DFT results

Pca21 HfO2(210) on P4/mmm TiAl(101) by r2SCAN+rVV10 (remark: this method missed its lab check) → static relative permittivity of the film normal to the interface 19.6
P21 HfZrO4(10-2) on I41/amd Mo2N(101), which rearranged by r2SCAN+rVV10 (remark: this method missed its lab check) → static relative permittivity of the film normal to the interface 20.9
Pm-3m BaZrO3(100) on P-6m2 WN(10-10) by r2SCAN+rVV10 (remark: it rests on a soft mode; this method missed its lab check) → static relative permittivity of the film normal to the interface 48.9
trigonal GeO2(10-10) grown on face-centered cubic Ag(111) by r2SCAN+rVV10 (remark: this method missed its lab check) → static relative permittivity of the film normal to the interface 6.40
monoclinic HfZrO4(10-2) grown on cubic CoSi2(110) by r2SCAN+rVV10 (remark: this method missed its lab check) → static relative permittivity of the film normal to the interface 20.8
I-42d SiO2(001), distorted by relaxation, on Fm-3m NbN(100) by r2SCAN+rVV10 (remark: carriers leaked into the film; this method missed its lab check) → static relative permittivity of the film normal to the interface 4.14
rock-salt MgO(100) grown on cubic TaN(100), which rearranged by r2SCAN+rVV10 (remark: this method missed its lab check) → static relative permittivity of the film normal to the interface 9.86
I-42m Zr3GeO8(101) on monolayer WSe2 by r2SCAN+rVV10 (remark: this method missed its lab check) → static relative permittivity of the film normal to the interface 26.2
hexagonal BN(0001) grown on fluorite-type NiSi2(111) by r2SCAN+rVV10 (remark: this method missed its lab check) → static relative permittivity of the film normal to the interface 3.27
monoclinic Ta2O5(100) grown on hexagonal MoN(11-20) by r2SCAN+rVV10 (remark: this method missed its lab check) → static relative permittivity of the film normal to the interface 28.0
orthorhombic AlGaN2(010) grown on fcc Rh(100) by r2SCAN+rVV10 (remark: this method missed its lab check) → static relative permittivity of the film normal to the interface 8.77
a-GeO2 grown on Ge(100), slab 2 of 3 by r2SCAN+rVV10 (remark: not checked against measurements) → static relative permittivity of the film normal to the interface 5.68